Computed values

Task: estimate the DFT-HSE06 result for a vacancy–indium defect pair (VO–InZn) in wurtzite ZnO (total spin moment of 0 μB in the +3 charge state and 1 μB in the +2 charge state, with a metastable structure in the +3 charge state) (remark: one charge is never the lowest (negative U); the pair isn't bound at some charges; such values missed their lab check).
Answer: relaxation energy (charge +3, from the geometry of charge +2) 1.00 eV and relaxation energy (charge +2, from the geometry of charge +3) 1.37 eV

Task: estimate the PBEsol on r²SCAN geometries result for vacancy-assisted titanium migration in cubic PtAl$_2$ (Fm$\bar{3}$m, no. 225) (substitutional on the Al site, paired with an Al vacancy, chemical potentials limited by the elemental phases or spontaneous vacancy formation, competing compounds neglected) (remark: the same calculation in r2SCAN missed its lab check; diffusion in real samples may be far faster).
Answer: activation energy of diffusion with equilibrium vacancies (Pt-rich) 2.20 eV and activation energy of diffusion with equilibrium vacancies (Al-rich) 3.49 eV

Task: estimate the r²SCAN+rVV10 result for a free-standing (001) film of 4 cation layers cut from antipolar orthorhombic (Pbca) HfO2 (indexed on a 10.0 × 5.2 × 5.0 Å cell, bare) (remark: not checked against measurements; it may have no barrier to the lower form; only metastable).
Answer: surface energy (mean of both faces) 2.19 J/m2, energy relative to the bulk monoclinic (P21/c) phase 914.1 meV per cation, energy above the lowest structure found for this film 90 meV per cation and magnitude of the difference between its faces' vacuum levels 0.00 eV

Task: estimate the r²SCAN on HSE06 geometries result for Hf on Al's site next to S on N's site in wurtzite AlN (P63mc) (charge +1, spin 1/2, about Cs symmetry, nucleus: S with 3 Al at 2.21 Å and 1 Hf at 2.41 Å, part of the defect, 2.41 Å from the atom with the most spin).
Answer: quadrupole coupling eQVzz/h of ³³S 1.88 MHz and net spin on the atom (in its Voronoi cell) 0.082 electrons

Q: What does rev-vdW-DF2 give for SiH$_3$OCH$_3$(ads) → CH$_3$O(ads) + SiH$_3$(ads) on HfSi(210) (Si termination, cell axes b < c < a) (remark: not checked against measurements)?
A: The reaction energy (each species adsorbed separately) is -0.18 eV.

Q: What does r²SCAN on r²SCAN+rVV10 geometries give for a surface Zr atom (bonded to 6 O, and to C of the adsorbate; 1.6 Å below the adsorbate-free surface's top heavy atom) beside intact adsorbed Pt(MeCp)Me3 on OH-terminated m-ZrO$_2$($\bar{1}$11) (4.5 bridging OH nm⁻²) (adsorbate coverage of 0.75 per nm²)?
A: The Bader charge of Zr (ground state) is 2.62 e and the Bader charge of Zr (with the core hole, counting its charge) is 2.65 e.

Q: What does r²SCAN+rVV10 give for a rearranged form of hydroxylated hexagonal La2O3(0001), with OH, after adsorbing 6.7 HCl per nm² (1.20 nm² cell) (remark: a rebuilt layer, which a real surface needn't reach; from a provisional projection)?
A: The mean ICOHP of the intact back bonds to La after the modification (lifted surface O bonded to 1 H of the added atoms) is -3.04 eV.

Task: estimate the PBEsol on HSE06 geometries result for a lithium–platinum defect pair (Li$_{i}$–Pt$_{Si}$) in diamond cubic Si (Fd$\bar{3}$m, no. 227) (charge 0, spin 1/2, about C1 symmetry, nucleus: Pt with 4 Si at 2.34 to 2.36 Å and 1 Li at 2.50 Å, part of the defect and with the most spin) (remark: transition-metal guests' couplings missed their lab check; the ground state is unsure; the orbital term is left out, and may be large).
Answer: axial ¹⁹⁵Pt hyperfine coupling b (A∥ = a + 2b) 191 MHz

Q: What does DD-PBE0 on HSE06 geometries give for Ga on Si's site next to interstitial C in 4H-SiC (P63mc) (4H polytype, charge 0, spin 1/2, on the quasi-cubic site of Si, about Cs symmetry, nucleus: C with 4 Si at 1.88 to 1.91 Å, 2.72 Å from the atom with the most spin, mean of 2 alike)?
A: The isotropic ¹³C hyperfine coupling a is 47.4 MHz, the axial ¹³C hyperfine coupling b (A∥ = a + 2b) is 4.39 MHz and the net spin on the atom (in its Voronoi cell) is 0.046 electrons.

Task: estimate the r²SCAN+rVV10 result for the reaction SiH2Cl2(g) + Cl* → H* + SiHCl3(g) (exchange with a surface group; the two bonds swap partners) at a surface Sn atom next to Ge on (2×1) phase of Cl-covered Ge(001) (2.56 nm² simulation cell).
Answer: H-Sn distance at the transition state (a bond that the reaction forms) 1.91 Å, Si-Cl distance at the transition state (a bond that the reaction forms) 2.29 Å, H-Si distance at the transition state (a bond that the reaction breaks) 1.68 Å, Sn-Cl distance at the transition state (a bond that the reaction breaks) 2.67 Å and lower bound on the transition state's imaginary frequency 138 cm-1

Task: estimate the r²SCAN+rVV10 result for Ti(OiPr)4 adsorbed on hydroxylated β-Ga2O3(010), with 5.8 terminal OH and 5.8 bridging OH per nm² (coverage 0.49 per nm², intact).
Answer: net Bader charge on the adsorbate 0.03 e and vacuum level shift on adsorption -0.34 eV

Task: estimate the harmonic transition-state theory on optB88-vdW//rev-vdW-DF2 result for the reaction CH3OH* → CH3O* + H* on Rh(111) precovered with 1.3 acac per nm² (1.57 nm² cell, acac: acetylacetonate) (remark: the same calculation in rev-vdW-DF2 missed its lab check on clean surfaces' barriers).
Answer: log10 of the forward rate constant in s⁻¹ (200 °C) 5.0, log10 of the forward rate constant in s⁻¹ (300 °C) 6.4, log10 of the forward rate constant in s⁻¹ (400 °C) 7.5 and log10 of the backward rate constant in s⁻¹ (300 °C, per site at unit coverages) 6.0